First-principles data

Within MACE-MPA-0 (machine-learned potential), orthorhombic MgZn₆O₇ in Imm2 (+1% biaxial strain in the (001) plane) is found to have a strain energy of 0.789 meV/atom and a mean in-plane stress (negative in compression) of 0.998 GPa.

Within PET-OMat-S (machine-learned potential), WPt6Al6 in Cm (-1% biaxial strain in the (001) plane) is found to have a strain energy of 1.982 meV/atom and a mean in-plane stress (negative in compression) of -1.902 GPa.

monoclinic SnSi₆Ge₇ in C2 (+0.5% biaxial strain in the (100) plane) was studied in GGA-PBE (remark: doubtful: it includes the strain energy of another functional's geometry), where its strain energy equals -2.012 meV/atom.

monoclinic ordered Hf₀.₂₅Zr₀.₂₅Ti₀.₅O₂ in Pm (+3% shear strain between [100] and [010]) was studied in PET-OMAD-S (machine-learned potential), where its strain energy equals 0.904 meV/atom and its shear stress τ equals 0.536 GPa.